| Compound | Space group | System | Functional | Result | lab value |
|---|---|---|---|---|---|
| HfPtSi₂ | Pmc2₁, #26 | neutral antisite Si on the Pt sublattice, cell size N_atoms = 32 | DFT-r2SCAN | density of electronic states g(E) within roughly 0.4 eV on either side of the Fermi level 0.447 states/eV per atom | - |
| Co2Pd | I4/mmm | Ni substituting for Pd, 11.1% Ni | DFT-PBE | density of electronic states g(E) within roughly 0.4 eV on either side of the Fermi level 1.064 states/eV per atom; spin polarization P close to the Fermi level -66.02 %; M_tot per cell 34.17 μ_B; largest atomic spin magnetic moment 1.763 μ_B | - |
| ordered Zr₀.₂₅Ti₀.₇₅Si | Pm, #6 | neutral vacant Ti site (site 2 of 3), cell size N_atoms = 32 | DFT (LDA) | density of electronic states g(E) within roughly 0.4 eV on either side of the Fermi level 0.491 states/eV per atom | - |
| HfTaC₂ | R-3m, #166 | - | DFT-r2SCAN | density of electronic states g(E) within roughly 0.4 eV on either side of the Fermi level 0.258 states/eV per atom | - |
| ordered Hf₀.₅Ti₀.₅C | R-3m, #166 | - | DFT-PBEsol | density of electronic states g(E) within roughly 0.4 eV on either side of the Fermi level 0.162 states/eV per atom | - |
| Nb3CN2 | P-6m2 | - | DFT-PBEsol | density of electronic states g(E) within roughly 0.4 eV on either side of the Fermi level 0.388 states/eV per atom | - |
| ZrSeTe | - | Bi dopant on a Te site in a sheet, in-plane strain ε_xx = ε_yy = -2%, 25% Bi | DFT (LDA) | density of electronic states g(E) within roughly 0.4 eV on either side of the Fermi level 0.398 states/eV per atom | - |
| Ti₂WMoSi₄ | Pmm2, #25 | Sb dopant on a Si site (next to 2 Mo, 6 Si, 3 Ti and 1 W), x_Sb = 25% | DFT-PBE | density of electronic states g(E) within roughly 0.4 eV on either side of the Fermi level 0.604 states/eV per atom | - |
| MgCu2-type ScAl₂ | - | neutral antisite Al on the Sc sublattice, cell size N_atoms = 24 | DFT-PBE | density of electronic states g(E) within roughly 0.4 eV on either side of the Fermi level 0.513 states/eV per atom | - |
| WAlN₂ | P3m1, #156 | - | DFT-PBEsol | density of electronic states g(E) within roughly 0.4 eV on either side of the Fermi level 0.554 states/eV per atom | - |
| CuAl | P-6m2, #187 | - | r²SCAN+SOC | density of electronic states g(E) within roughly 0.4 eV on either side of the Fermi level 0.231 states/eV per atom | - |
| Ag | Fm-3m | - | DFT-PBE | density of electronic states g(E) within roughly 0.4 eV on either side of the Fermi level 0.311 states/eV per atom; Hill shear modulus 27.76 GPa; Hill-averaged Young's modulus 75.57 GPa; elastic modulus C11 110.3 GPa; elastic modulus C12 81.03 GPa; elastic modulus C44 42.52 GPa | shear modulus = 30.3 GPa (293 K, isotropic aggregate), Young's modulus = 83 GPa (polycrystal, annealed, commercial purity), C11 = 124 GPa (fcc, 298 K), C12 = 92 GPa (cubic, single crystal, 298 K, adiabatic), C44 = 46.1 GPa (A1, single crystal, 298 K, adiabatic) |